Computed values

Compound, Symmetry, System, Theory, Remark, Maximum zone-center phonon frequency (no LO-TO splitting) [cm^-1]
HfSeH2, No. 166, "biaxial ε∥ = -2%, (0001) plane", r2SCAN+D3(BJ), without LO-TO splitting, 1457
Rb3CrO3F3, R3, on the lattice of Rb3MoO3F3, DFT-HSE06, without LO-TO splitting, 954